ordered Zr0.25Ti0.75 (space group Cmcm)
functional: r²SCAN+SOC
DOS near E_F (about ±0.2 eV): 1.029 states/eV per atom

L12 Pt3Hf (space group Pm-3m)
functional: r²SCAN+SOC
DOS near E_F (about ±0.2 eV): 0.054 states/eV per atom

In2AlP2As (space group P-3m1), on the lattice of In2AlP2Sb
functional: r²SCAN+rVV10
DOS near E_F (about ±0.2 eV): 0.434 states/eV per atom

Pd4Se (space group P-421c), +3.6% uniaxial deformation along [001]
functional: AM05
DOS near E_F (about ±0.2 eV): 0.455 states/eV per atom
E_strained − E_unstrained: 4.750 meV per atom
σ (uniaxial, tension positive): 2.570 GPa

AlTe (space group Fm-3m)
functional: vdW-DF-C09
DOS near E_F (about ±0.2 eV): 0.451 states/eV per atom
Fermi velocity averaged over the Fermi surface: 9.626 10⁵ m/s

VSnS2Se2 (space group P-3m1), +1% biaxial strain in the (0001) plane
functional: rVV10
DOS near E_F (about ±0.2 eV): 0.366 states/eV per atom
spin polarization near E_F: 79.69 %
largest single-site spin moment (m_max): 1.242 μ_B
E_strained − E_unstrained: 1.837 meV per atom
avg. in-plane stress (+ = tension): 1.172 GPa

Ag2Al5 (space group C2/m)
functional: PBEsol
DOS near E_F (about ±0.2 eV): 0.323 states/eV per atom
VRH shear modulus G: 29.24 GPa
aggregate Young's modulus Y (VRH): 79.43 GPa
Hill-averaged Poisson ratio: 0.358
longitudinal sound speed in the polycrystalline material: 5.112 km/s
polycrystalline transverse sound velocity: 2.404 km/s

HfFeIrIn (space group F-43m)
functional: LDA
DOS near E_F (about ±0.2 eV): 0.293 states/eV per atom
Fermi velocity averaged over the Fermi surface: 2.432 10⁵ m/s